Within r2SCAN and HSE06, MnB2H8 in P-4n2 is found to have an electronic permittivity of 2.97, an ionic permittivity of 1.97, a refractive index of 1.72, a birefringence of 0.029, a reflectance below the gap of 0.071 and an electronic polarisability of 8.63 Å³ per formula unit.

Ca4HoO10B3 in Cm was studied in HSE, where its electronic permittivity equals 2.89, its refractive index equals 1.70, its birefringence equals 0.038, its reflectance below the gap equals 0.067 and its electronic polarisability equals 20.4 Å³ per formula unit.

BaGeN2 in Cmce was studied in r²SCAN, where its electronic permittivity equals 5.32, its ionic permittivity equals 11.8, its refractive index equals 2.31, its birefringence equals 0.095, its reflectance below the gap equals 0.156 and its electronic polarisability equals 9.35 Å³ per formula unit.

VLa3SrO8 in Cmcm was studied in r²SCAN (remark: has imaginary modes), where its electronic permittivity equals 3.91, its refractive index equals 1.98, its birefringence equals 0.061, its reflectance below the gap equals 0.108, its electronic polarisability equals 24.8 Å³ per formula unit and its highest polar longitudinal frequency equals 891 cm-1.